Simulation summary

[LDA] Ta4MoWFe2 in P4/mmm, no. 123, superlattice with a 1 + 1 repeat: ΔHf = -0.16 eV atom⁻¹
[HSEsol] Mg2HgAs2 in P3m1, no. 156: median of the energy distribution of optical transitions = 3.056 eV